Calculated properties

Within a collision-limit estimate on r²SCAN-D4//PBE0-D3(BJ) with Lindemann falloff, the gas-phase reaction Ta(CH3)3Cl2 → Ta(CH3)2Cl2 + CH3 (remark: not checked against measurements) is found to have a log10 of the upper-bound rate coefficient in s⁻¹ (300 °C, 100 Pa N2 buffer gas) of -2.5.
Within a collision-limit estimate on r²SCAN-D4//PBE0-D3(BJ) with Lindemann falloff, the gas-phase reaction MoF6 → MoF5 + F (remark: not checked against measurements) is found to have a log10 of the upper-bound rate coefficient in s⁻¹ (300 °C, 100 Pa N2 buffer gas) of -18.2.
the gas-phase reaction P(CH3)3 → P(CH3)2 + CH3 was studied in a collision-limit estimate on r²SCAN-D4//PBE0-D3(BJ) with Lindemann falloff (remark: not checked against measurements), where its log10 of the upper-bound rate coefficient in s⁻¹ (300 °C, 100 Pa N2 buffer gas) equals -6.6.
Within a collision-limit estimate on PBE0-D3(BJ) with Lindemann falloff, the gas-phase reaction HiPr-amd → CH3CH(CH3)NHC(CH3)N + CH3CHCH3 (HiPr-amd: N,N'-diisopropylacetamidine) (remark: not checked against measurements) is found to have a log10 of the upper-bound rate coefficient in s⁻¹ (300 °C, 100 Pa N2 buffer gas) of -7.4.
the gas-phase reaction Al(N(CH3)2)2(CH3O) → Al(N(CH3)2)2 + CH3O was studied in a collision-limit estimate on CCSD(T)//PBE0-D3(BJ) with Lindemann falloff (remark: not checked against measurements), where its log10 of the upper-bound rate coefficient in s⁻¹ (300 °C, 100 Pa N2 buffer gas) equals -25.3.
Within a collision-limit estimate on r²SCAN-D4//PBE0-D3(BJ) with Lindemann falloff, the gas-phase reaction SiI3N(C(CH3)(NCH(CH3)2))(CH(CH3)2) → SiI3N(C(CH3)(NCH(CH3)2))(CHCH3) + CH3 (remark: not checked against measurements) is found to have a log10 of the upper-bound rate coefficient in s⁻¹ (300 °C, 100 Pa N2 buffer gas) of -5.9.
Within a collision-limit estimate on ωB97M-V//PBE0-D3(BJ) with Lindemann falloff, the gas-phase reaction POF3 → PF2O + F (remark: not checked against measurements) is found to have a log10 of the upper-bound rate coefficient in s⁻¹ (300 °C, 100 Pa N2 buffer gas) of -36.8.
the gas-phase reaction Nb(CH3)3Cl2 → Nb(CH3)2Cl2 + CH3 was studied in a collision-limit estimate on PBE0-D3(BJ) with Lindemann falloff (remark: not checked against measurements), where its log10 of the upper-bound rate coefficient in s⁻¹ (300 °C, 100 Pa N2 buffer gas) equals 2.0.
the gas-phase reaction Ir(CH2CHCH2)(CO)3 → Ir(CO)3 + CH2CHCH2 was studied in a collision-limit estimate on r²SCAN-D4//PBE0-D3(BJ) with Lindemann falloff (remark: not checked against measurements), where its log10 of the upper-bound rate coefficient in s⁻¹ (300 °C, 100 Pa N2 buffer gas) equals -2.2.
the gas-phase reaction Sc(Me-amd)Cp2 → Sc(Me-amd)Cp + Cp (Me-amd: N,N'-dimethylacetamidinate) was studied in a collision-limit estimate on r²SCAN-D4//PBE0-D3(BJ) with Lindemann falloff (remark: not checked against measurements), where its log10 of the upper-bound rate coefficient in s⁻¹ (300 °C, 100 Pa N2 buffer gas) equals -14.8.
the gas-phase reaction Al(CH3CH(CH2)CH3)2(Me-amd) → Al(CH3CH(CH2)CH3)(Me-amd)(CH2) + CH3CHCH3 (Me-amd: N,N'-dimethylacetamidinate) was studied in a collision-limit estimate on ωB97M(2)//PBE0-D3(BJ) with Lindemann falloff (remark: not checked against measurements), where its log10 of the upper-bound rate coefficient in s⁻¹ (300 °C, 100 Pa N2 buffer gas) equals -10.2.
Within a collision-limit estimate on ωB97M(2)//PBE0-D3(BJ) with Lindemann falloff, the gas-phase reaction SiI3OH → SiI2OH + I (remark: not checked against measurements) is found to have a log10 of the upper-bound rate coefficient in s⁻¹ (300 °C, 100 Pa N2 buffer gas) of -9.9.
Within a collision-limit estimate on CCSD(T)//PBE0-D3(BJ) with Lindemann falloff, the gas-phase reaction Al(CH3CH(CH2)CH3)Cl2 → Al(CH3CH(CH2)CH3)Cl + Cl (remark: not checked against measurements) is found to have a log10 of the upper-bound rate coefficient in s⁻¹ (300 °C, 100 Pa N2 buffer gas) of -28.3.
the gas-phase reaction CH3CHCHN(CH3)CH3 → CH3CHCHNCH3 + CH3 was studied in a collision-limit estimate on ωB97M(2)//PBE0-D3(BJ) with Lindemann falloff (remark: not checked against measurements), where its log10 of the upper-bound rate coefficient in s⁻¹ (300 °C, 100 Pa N2 buffer gas) equals -6.8.
Within a collision-limit estimate on CCSD(T)//PBE0-D3(BJ) with Lindemann falloff, the gas-phase reaction SiI3OCH(CH2N(CH3)2)(CH3) → SiI2OCH(CH2N(CH3)2)(CH3) + I (remark: not checked against measurements) is found to have a log10 of the upper-bound rate coefficient in s⁻¹ (300 °C, 100 Pa N2 buffer gas) of -6.3.
Within a collision-limit estimate on CCSD(T)//PBE0-D3(BJ) with Lindemann falloff, the gas-phase reaction AlH2(iPr-amd) → AlH2 + iPr-amd (iPr-amd: N,N'-diisopropylacetamidinate) (remark: not checked against measurements) is found to have a log10 of the upper-bound rate coefficient in s⁻¹ (300 °C, 100 Pa N2 buffer gas) of -26.9.
the gas-phase reaction cyclo[C(CHCH2)CHCHCHCHCH] → cyclo[C(CHCH)CHCHCHCHCH] + H was studied in a collision-limit estimate on r²SCAN-D4//PBE0-D3(BJ) with Lindemann falloff (remark: not checked against measurements), where its log10 of the upper-bound rate coefficient in s⁻¹ (300 °C, 100 Pa N2 buffer gas) equals -23.4.
the gas-phase reaction Al(CH3CH(CH2)CH3)2(EtCp) → Al(cyclo[C(CH2)CHCHCHCH])(CH3CH(CH2)CH3)2 + CH3 was studied in a collision-limit estimate on r²SCAN-D4//PBE0-D3(BJ) with Lindemann falloff (remark: not checked against measurements), where its log10 of the upper-bound rate coefficient in s⁻¹ (300 °C, 100 Pa N2 buffer gas) equals -6.2.
Within a collision-limit estimate on ωB97M(2)//PBE0-D3(BJ) with Lindemann falloff, the gas-phase reaction Si2H6 → 2 SiH3 (remark: not checked against measurements) is found to have a log10 of the upper-bound rate coefficient in s⁻¹ (300 °C, 100 Pa N2 buffer gas) of -11.5.
the gas-phase reaction Al(CH3)2Cp → Al(CH3)Cp + CH3 was studied in a collision-limit estimate on CCSD(T)//PBE0-D3(BJ) with Lindemann falloff (remark: not checked against measurements), where its log10 of the upper-bound rate coefficient in s⁻¹ (300 °C, 100 Pa N2 buffer gas) equals -11.1.
Within a collision-limit estimate on ωB97M(2)//PBE0-D3(BJ) with Lindemann falloff, the gas-phase reaction NbI5 → NbI4 + I (remark: not checked against measurements) is found to have a log10 of the upper-bound rate coefficient in s⁻¹ (300 °C, 100 Pa N2 buffer gas) of 2.4.
Within a collision-limit estimate on CCSD(T)//PBE0-D3(BJ) with Lindemann falloff, the gas-phase reaction Al(C2H5)2Cl → Al(C2H5)Cl + C2H5 (remark: not checked against measurements) is found to have a log10 of the upper-bound rate coefficient in s⁻¹ (300 °C, 100 Pa N2 buffer gas) of -9.1.
the gas-phase reaction AlH2(Me-amd) → AlH2(CH3NC(CH3)NCH2) + H (Me-amd: N,N'-dimethylacetamidinate) was studied in a collision-limit estimate on PBE0-D3(BJ) with Lindemann falloff (remark: not checked against measurements), where its log10 of the upper-bound rate coefficient in s⁻¹ (300 °C, 100 Pa N2 buffer gas) equals -15.4.
the gas-phase reaction Ir(CH2CHCH2)(CO)3 → Ir(CH2CHCH2)(CO)2 + CO was studied in a collision-limit estimate on ωB97M-V//PBE0-D3(BJ) with Lindemann falloff (remark: not checked against measurements), where its log10 of the upper-bound rate coefficient in s⁻¹ (300 °C, 100 Pa N2 buffer gas) equals 6.6.